1. η-AuSn4 (Ccce), +0.8% biaxial strain in the (001) plane: r2SCAN+D3(BJ) mean density of states in a window of roughly ±0.2 eV centred on EF 0.404 states/eV per atom, strain energy per atom 0.986 meV/atom, mean biaxial stress (tension positive) 0.826 GPa
2. MnNiIrPt (#47): hybrid DFT (HSE06) mean density of states in a window of roughly ±0.2 eV centred on EF 0.474 states/eV per atom, spin polarization P close to the Fermi level 3.40 %, maximum site-projected spin moment 4.223 Bohr magnetons
3. NbMoSi2C4 (#156), at 4 GPa: hybrid DFT (HSE06) mean density of states in a window of roughly ±0.2 eV centred on EF 0.318 states/eV per atom
4. AuPd (Pmmn), on the lattice of AuCu: hybrid DFT (HSE06) mean density of states in a window of roughly ±0.2 eV centred on EF 0.356 states/eV per atom, Fermi velocity averaged over the Fermi surface 7.846 10⁵ m/s